compound & symmetry & theory & result \\
\hline
hexagonal Nd$_2$Mn$_3$Cu$_9$P$_7$ (neodymium manganese copper phosphide) & P-6 & DFT (r2SCAN) & PDOS(E$_F$) of neodymium 5d orbitals per eV per atom of Nd 0.15; PDOS(E$_F$) of manganese 3d orbitals per eV per atom of Mn 0.12; PDOS(E$_F$) of copper 3d orbitals per eV per atom of Cu 0.037; PDOS(E$_F$) of phosphorus 3p orbitals per eV per atom of P 0.098 \\
K3La2AcTe6 & C2/m & r²SCAN+rVV10 & mean atoms-in-molecules (AIM) charge on K 0.80 e; mean atoms-in-molecules (AIM) charge on La 1.77 e; mean atoms-in-molecules (AIM) charge on Ac 1.91 e; mean atoms-in-molecules (AIM) charge on Te -1.31 e \\
Ir3PtB3 & R-3 & DFT (r2SCAN) & σ$_{abs}$/V for a small spherical nanoparticle in water at λ = 400–700 nm 17 μm²/μm³; σ$_{abs}$/V for a small spherical nanoparticle in water at λ = 700–1350 nm 4.3 μm²/μm³ \\
tetragonal Ba-Mg-Cu-Sn compound BaMgCuSn$_2$ & I-4m2 & DFT (r2SCAN) & electronic density of states N(E$_F$) with SO coupling 0.27 per eV per atom \\
monoclinic Ca$_2$ZnOsO$_6$ (calcium zinc osmium oxide) & P2$_1$/c & DFT (r2SCAN) & number of 3d electrons per zinc atom in filled states 9.9; normalized first moment of the occupied Zn 3d projected density of states about E$_F$ -5.50 eV; number of 5d electrons per osmium atom in filled states 5.1; normalized first moment of the occupied Os 5d projected density of states about E$_F$ -5.32 eV; number of 2p electrons per oxygen atom in filled states 5.1; normalized first moment of the occupied O 2p projected density of states about E$_F$ -3.65 eV \\
tetragonal Zr$_2$CrCoIr$_2$Al$_2$ & P-4m2 & DFT (r2SCAN) & unscreened plasma energy of the conduction electrons 1.84 eV; smallest principal value of unscreened ħω_p 1.00 eV; position of the lowest plasmon resonance 18.07 eV; solar absorptance at zero transmittance 52 %; luminous transmittance of a 10 nm thick film 24 %; spectral width of the indefinite-permittivity range 0.10 eV \\
rhombohedral Nb-Zn-Ga compound NbZn$_3$Ga$_3$ & R-3m & DFT (r2SCAN) & absolute value of the nuclear quadrupole coupling constant of zinc 24.2 MHz; highest ν$_{NQR}$(Zn) 6.89 MHz; EFG tensor eigenvalue V$_{zz}$ for Ga -10.3 ×10²¹ V/m²; electric field gradient asymmetry η at the gallium nucleus 0.38; absolute value of the nuclear quadrupole coupling constant of gallium 42.7 MHz; highest ν$_{NQR}$(Ga) 21.9 MHz \\
monoclinic SrPbHgO$_2$Cl$_2$ & Cm & DFT (r2SCAN) & ∂E$_g$/∂p 28.8 meV/GPa; calculated slope of E$_g$ versus the natural logarithm of volume -1.22 eV; calculated slope of the minimum direct gap vs. ln(V/V$_0$) -1.13 eV; hydrostatic bulk modulus 42.3 GPa \\
orthorhombic Ca-Pt-Ag compound CaPtAg & Imma & DFT (r2SCAN) & average QTAIM atomic volume of Ca 13.9 Å^3; average QTAIM atomic volume of Pt 25.4 Å^3; average QTAIM atomic volume of Ag 20.2 Å^3 \\
hexagonal TiCoSi (titanium cobalt silicide) & P-62m & DFT (r2SCAN) & formation energy per atom -0.7 eV per atom \\
monoclinic Nd$_4$Al$_2$O$_9$ (neodymium aluminum oxide) & P2$_1$/c & DFT (r2SCAN) & NN Al–O separation 1.74 angstrom; NN Nd–O separation 2.32 angstrom \\
monoclinic HfZr$_2$Se$_4$ (hafnium zirconium selenide) & C2/m & DFT (r2SCAN) & cell volume per atom 23 Å^3/atom \\
trigonal CeNi(PO$_4$)$_2$ & P-3m1 & hybrid DFT (HSE06) & calculated smallest direct band-gap energy E$_g$,dir 2.28 eV \\
Ti3MoZn2 & Cmmm & DFT (r2SCAN) & average imaginary part of the interband relative permittivity (800–2500 nm) 36 \\
triclinic CdCr$_2$(P$_2$O$_7$)$_2$ & P-1 & r²SCAN+U shifted to the HSE06 gap & refractive index at 589 nm for light polarized at 41° to a 1.75; 589 nm refractive index along an indicatrix axis inclined at 35° to b 1.76; principal index of refraction at λ = 589 nm with vibration direction 44° from c 1.78 \\
trigonal BiHfTaO$_6$ (bismuth hafnium tantalum oxide) & P-31c & r²SCAN shifted to the HSE06 gap + SOC & lowest photon energy with direct absorption coefficient α$_{dir}$ ≥ 1 μm⁻¹ 3.39 eV; calculated onset energy in excess of the band gap E$_g$ 0.40 eV; lowest photon energy with direct absorption coefficient α$_{dir}$ ≥ 10 μm⁻¹ 4.11 eV; absorption coefficient at 589 nm from direct transitions 0.00 per μm; limiting efficiency of a 0.5-micrometre-thick solar cell based on the direct absorption spectrum 1.5 % \\
rhombohedral TlBiMg$_2$O$_6$ (thallium bismuth magnesium oxide) & R3 & DFT (r2SCAN) & number of 6p electrons per bismuth atom in filled states 1.1; occupied Bi 6p band centre relative to the VBM -3.55 eV; number of 2p electrons per oxygen atom in filled states 5.1; occupied O 2p band centre relative to the VBM -1.76 eV \\
monoclinic Ag$_2$Pb$_3$Br$_8$ (silver lead bromide) & C2/m & r²SCAN shifted to the HSE06 gap + SOC & n$_∞$ 2.21; optical permittivity ε$_{opt}$ 4.88; n(589 nm) 2.35; optical anisotropy Δn in the long-wavelength limit 0.085; birefringence at a wavelength of 589 nm 0.104; Abbe no. 11 \\
orthorhombic Ba-Ag-Ga compound BaAg$_5$Ga$_7$ & Imm2 & DFT (r2SCAN) & EFG tensor eigenvalue V$_{zz}$ for Ba 3.27 ×10²¹ V/m²; electric field gradient asymmetry η at the barium nucleus 0.16; absolute value of the nuclear quadrupole coupling constant of barium 18.7 MHz; highest ν$_{NQR}$(Ba) 9.38 MHz \\
MgAl2SiN4 & I-42m & DFT (r2SCAN) & absolute value of the nuclear quadrupole coupling constant of nitrogen 1.03 MHz; highest ν$_{NQR}$(N) 0.909 MHz \\
orthorhombic Zr-V-Ga compound ZrVGa & Pnma & DFT (r2SCAN) & number of 4d electrons per zirconium atom in filled states 3.0; normalized first moment of the occupied Zr 4d projected density of states about E$_F$ -1.71 eV; number of 3d electrons per vanadium atom in filled states 3.8; normalized first moment of the occupied V 3d projected density of states about E$_F$ -1.53 eV; number of 4s electrons per gallium atom in filled states 1.2; normalized first moment of the occupied Ga 4s projected density of states about E$_F$ -6.79 eV \\
orthorhombic Fr$_3$PaSe$_4$ (francium protactinium selenide) & Cmmm & r²SCAN+rVV10 & calculated bandgap energy 1.3 eV \\
monoclinic Rb$_2$UO$_2$F$_4$ & C2/m & DFT (r2SCAN) & number of 4p electrons per rubidium atom in filled states 6.0; occupied Rb 4p band centre relative to the VBM -8.00 eV; number of 6d electrons per uranium atom in filled states 1.6; occupied U 6d band centre relative to the VBM -3.07 eV; number of 5f electrons per uranium atom in filled states 2.6; occupied U 5f band centre relative to the VBM -1.53 eV \\
C18H16BrN & P-1 & r²SCAN+rVV10 shifted to the HSE06 gap & refractive index at 589 nm for light polarized at 34° to a 1.68; 589 nm refractive index along an indicatrix axis inclined at 29° to b 1.85; refractive index at 589 nm for light polarized at 57° to a 2.05 \\